DFT results

Task: estimate the PBEsol on HSE06 geometries result for Fe on Ga's site next to S on N's site in wurtzite GaN (P63mc) (charge 0, spin 2, about Cs symmetry, nucleus: S with 3 Ga at 2.23 to 2.24 Å and 1 Fe at 2.29 Å, part of the defect, 2.29 Å from the atom with the most spin).
Answer: ³³S nuclear quadrupole coupling constant 4.81 MHz and Voronoi atomic spin population ρ 0.080 electrons

Task: estimate the DFT (PBEsol) result for the solute Pt on the (110) surface of Mo (Im-3m) (unreconstructed vicinal (5 4 -1) surface, steps along [1-11], terrace width 11.5 Å, one Pt per 8.1 Å of step length, Pt adatom attached to the step) (remark: converged only to about 0.04 eV).
Answer: WF shift vs. the pristine surface 0.09 eV

Q: What does RPBE on rescaled rev-vdW-DF2 geometries give for the Hf_Si defect 3.3 Å beneath the Ni/Si-terminated (010) surface of NiSi (lattice parameters b < a < c) (remark: the same calculation in rev-vdW-DF2 missed its lab check on pure metals)?
A: The substitution energy of Hf for Si relative to bulk Hf and bulk Si is 0.35 eV and the segregation energy ΔE_seg referenced to a like site 5.0 Å beneath the surface (negative values favour this site) is -0.44 eV.

Q: What does r²SCAN+rVV10 give for a (001) superlattice of perovskite BaTiO3 and BaSnO3 (3 and 1 cation planes in turn, stress-free, space group Amm2) (remark: not checked against measurements)?
A: The average bond length d_av of Ba is 2.853 angstrom, the shortest Ba–ligand distance is 2.771 angstrom, the effective co-ordination number of barium is 11.9, the greatest distance of any Ba atom from its ideal site is 0.11 angstrom, the average bond length d_av of Ti is 1.941 angstrom and the shortest Ti–ligand distance is 1.852 angstrom.

Q: What does ωB97M(2) with measured sublimation enthalpies give for the reaction Cu(hfac)2(g) + 4 H2O(g) → Cu(s) + Hhfac(g) + 3 CO2(g) + C2H2(g) + 6 HF(g) (Hhfac: hexafluoroacetylacetone (enol), hfac: hexafluoroacetylacetonate) (remark: the same calculation in ωB97M-V missed its lab check)?
A: The ΔH(298 K) of reaction is -0.86 eV.

Q: What does rev-vdW-DF2 give for the reaction H2O* → OH* + H* on Ru(10-15) precovered with 2.2 tmm per nm² (1.35 nm² cell, tmm: trimethylenemethane) (remark: this method missed its lab check on clean surfaces' barriers; the layer has a lower arrangement that the search missed; counts from the reactant's rearranged layer; the search may have missed a lower arrangement of the layer; any barrier to entering the layer is left out)?
A: The E_TS relative to the gas-phase reactant is 0.05 eV.

Q: What does r²SCAN+rVV10 on rev-vdW-DF2 geometries give for an ordered monolayer of the phosphonic acid C12H27O3P (R-PO(OH)2 → RPO3H* + H*, R = dodecyl, H* on a surface anion) on clean rutile GeO2(110) (molecular coverage 2.8 nm⁻², 1 per periodic cell) (remark: not checked against measurements; sensitive to the slab's thickness)?
A: The ΔE_rxn per molecule (vs uncoated surface + gas, negative if favourable) is -4.33 eV.

Task: estimate the hybrid DFT (HSE06) result for Al-site Co in ordered Ga0.875Al0.125As (F-43m) (alloy with ordered site occupancies) (remark: this method missed its lab check).
Answer: most positive stable charge state 0.00 e and lowest stable net charge -1 e

Q: What does HSE06 (partly with r²SCAN force constants) + T-matrix and Boltzmann transport give for the C interstitial in c-BP (charge state q = 0) (remark: the same calculation in r2SCAN missed its lab check; from a small supercell, whose images affect the defect strongly)?
A: The defect concentration n_d that lowers κ_L by 10% at 300 K is 8.6e+17 cm^-3 and the defect concentration n_d that lowers κ_L by 50% at 300 K is 1.8e+19 cm^-3.

Q: What does HSE06 + one-dimensional multiphonon theory give for Si-site Bi in sinoite (Si2N2O) (total spin moment of 0 μB in the -1 charge state and 1 μB in the -2 charge state) (remark: it has rearranged away from the named sites; one charge is never the lowest (negative U); such values missed their lab check badly, and real capture can be far faster)?
A: The direct non-radiative multiphonon capture cross-section for electrons at 300 K, defect initially in charge state -1 is 3.8e-21 cm², the direct non-radiative multiphonon capture cross-section for electrons at 150 K, defect initially in charge state -1 is 4.5e-23 cm², the direct non-radiative multiphonon capture cross-section for electrons at 450 K, defect initially in charge state -1 is 2.6e-20 cm², the nonradiative electron capture coefficient at 300 K, direct multiphonon emission, for a center initially in charge state -1 is 6.6e-14 cm³/s and the thermal activation energy of σ_n near 300 K, electron capture at q = -1 is 0.14 eV.

Q: What does r²SCAN+rVV10 give for a surface O atom (bonded to 3 Ti, and to Zr of the adsorbate; 0.8 Å below the adsorbate-free surface's top heavy atom) beside intact adsorbed ZrCl4 on bare TiO2 anatase (101) surface (surface coverage 0.86 nm⁻²)?
A: The d_min(O–Ti) is 1.96 angstrom, the largest bonded O–Ti distance is 2.04 angstrom and the substrate–adsorbate bond distance d(O–Zr) is 2.79 angstrom.

Q: What does PBEsol ΔSCF on r²SCAN+rVV10 geometries give for a surface Ga atom (bonded to 3 As, and to Cl of the adsorbate; 0.6 Å below the adsorbate-free surface's top heavy atom) beside intact adsorbed HfCl4 on bare In0.5Ga0.5As(110) (coverage 0.69 per nm²) (remark: its lab check passed, but had no case like this; the alloy is an ordered stand-in)?
A: The Ga 2p3/2 chemical shift referenced to the substrate's own Ga 2p3/2 line is 0.04 eV.

Task: estimate the HSE06 on r²SCAN geometries result for an O atom (bonded to 1 In and 2 Ga; 2.66 Å from the defect) at an O vacancy holding two H (charge 0; as two H on metals; the missing O was bonded to 1 In and 2 Ga; nearest metals Ga at 2.0 Å, In at 2.0 Å, Ga at 2.4 Å, Ga at 3.0 Å and Ga at 3.2 Å) in amorphous In-Ga oxide (In:Ga = 1:5) (remark: such values missed their lab check; a learned potential made the glass).
Answer: ¹⁷O quadrupolar coupling constant C_Q 4.69 MHz

Q: What does PBEsol on r²SCAN geometries give for Bi-for-Ti substitution in amorphous Ru50Ti50 (mean across local environments, one per site) (remark: not checked against measurements; a learned potential made the glass; only 1 site gave a value; sites were chosen for an easy hop of the host's atom)?
A: The vacancy binding energy, E_b, with a neighbouring Ti vacancy (positive if attractive) is 0.40 eV and the hopping barrier to a neighbouring vacant Ti site is 0.37 eV.

Task: estimate the rev-vdW-DF2 result for an ordered monolayer of the phosphonic acid C10H6F17O3P (R-PO(OH)2 → RPO3H* + H*, R = 1H,1H,2H,2H-perfluorodecyl, H* on a surface anion) on unmodified AlN (10-10) surface (molecular coverage 2.59 nm⁻², 2 per periodic cell) (remark: not checked against measurements; protons moved, so the layer isn't quite the equation's product).
Answer: ΔE_rxn per molecule (vs uncoated surface + gas, negative if favourable) -6.99 eV and area-normalised energy of reaction between the uncoated substrate and the vapour (negative when exothermic) -18.1 eV/nm²

Q: What does PBEsol (partly with r²SCAN force constants) + T-matrix and Boltzmann transport give for Si-site Pb in β-Si3N4 (uncharged defects, concentration 1×10^20 cm^-3) (remark: the same calculation in r2SCAN missed its lab check; this method makes the pure crystal's conductivity far too high)?
A: The lattice thermal conductivity perpendicular to the c axis at 300 K is 34.4 W/(m·K) and the phonon thermal conductivity parallel to the c-axis at T = 300 K is 67.7 W/(m·K).

Q: What does rev-vdW-DF2 give for the band of the Si-O stretch of OH bonded to Si (mixed with the motion of the slab's own bonds; the highest in wavenumber of 3 such; one mode per cell) at the reacting site after the step O-H* + SiPh(OMe)3 → O-SiPh(OMe)2* + MeOH on alpha-cristobalite SiO2 (101) surface carrying 4.9 × 10¹⁴ single silanols/cm² (1.6 nm² surface cell) (remark: such values missed their lab check in r2SCAN+rVV10; the product may have lower forms)?
A: The harmonic frequency ω is 984 cm⁻¹.

Task: estimate the PBE0-D3(BJ)/SMD//B3LYP-D4 result for the aqueous cleavage of the Si-H bond of Si(SiH3)2(OH)-H (a cluster model of silicon) by OH⁻ with N(CH3)4⁺ (3 further explicit waters, etchant at 1 mol/L, its parts already together, associative path) (remark: this method missed its lab check).
Answer: G(reactant complex) − G(separated reactants) at 25 °C -21.4 kJ mol⁻¹, Gibbs free energy of the first transition state (Si-O bond formation and H transfer) relative to the separated reactants at 25 °C 30.4 kJ mol⁻¹, Gibbs free energy of the first intermediate (adduct) relative to the separated reactants at 25 °C 9.2 kJ mol⁻¹, Gibbs free energy of the second intermediate (bond cleaved, new group on the central atom) relative to the separated reactants at 25 °C 13.1 kJ mol⁻¹ and relative Gibbs energy of the post-reaction complex (25 °C, separated reactants as zero) -87.4 kJ mol⁻¹

Q: What does r²SCAN on HSE06 geometries give for a defect pair of the H interstitial and a substitutional Ag impurity in diamond cubic Si (charge 0, spin 1, about C3v symmetry, nucleus: Si with 1 H at 1.49 Å and 3 Si at 2.33 Å, 4.29 Å from the atom with the most spin) (remark: not fully relaxed)?
A: The Voronoi atomic spin population ρ is 0.006 electrons.

Task: estimate the HSE06 ΔSCF on r²SCAN+rVV10 geometries result for a surface O atom (bonded to 3 Hf, and to Zr of the adsorbate; 1.2 Å below the adsorbate-free surface's top heavy atom) beside the adsorbed product of the step O-Zr(NMe2)3* + H2O → O-Zr(NMe2)2(OH)* + HNMe2 (earlier: Zr(NMe2)4 binds at O-H and loses NMe2 as HNMe2) on hydroxylated monoclinic HfO2 (-111) facet with 2.3 terminal OH and 2.3 μ-OH groups per nm² (surface coverage 0.76 nm⁻²) (remark: its lab check passed, but had no case like this; the product may have lower forms).
Answer: O 1s binding energy (referenced to the vacuum level of the adsorbate-free surface, calibrated to one measured line) 535.23 eV and O 1s chemical shift referenced to the substrate's own O 1s line 0.04 eV

Task: estimate the TASK result for interstitial H near the HfO2/InP(001) interface, the InP being In-terminated (4.3 Å into the amorphous HfO2 from interface 1, the upper cation-terminated (001) face of InP against HfO2, bonded to 1 O at charge +1, bonded to 3 Hf at charge -1) (remark: one site in one model; one charge is only metastable; includes a wider rearrangement of the stack; its depth differs with its charge; the same calculation in HSE06 missed its lab check).
Answer: (+1/-1) charge transition level above the VBM of InP 1.89 eV

Q: What does r²SCAN ΔSCF give for a Ga atom (neighbours O at 1.83, 1.84, 1.84 and 1.89 Å; nearest metal Zn at 2.92 Å) in a-GaZnO (Ga:Zn = 1:5) (undefected host, quenched structure no. 4) (remark: not checked against measurements; a learned potential made the glass)?
A: The Ga 2p core-level shift (CLS) from the mean Ga binding energy in the pristine film is -0.01 eV.

Task: estimate the LAK on r²SCAN geometries result for an O atom (bonded to 3 In and 1 Zn; 3.64 Å from the defect) at an O vacancy (charge +2; the missing O was bonded to 2 Ga and 1 Zn; nearest metals Zn at 2.1 Å, Ga at 2.4 Å, Zn at 2.9 Å, Ga at 2.9 Å and In at 3.1 Å) in amorphous InGaZnO4 (remark: such values missed their lab check; a learned potential made the glass).
Answer: ¹⁷O quadrupolar coupling constant C_Q -2.94 MHz

Q: What does RPBE//rev-vdW-DF2 give for the reaction CH3C(O)O* → CH2C(O)O* + H* on Ir(100) (remark: not checked against measurements)?
A: The reaction energy relative to isolated adsorbed species, without coadsorbate interactions is 0.42 eV.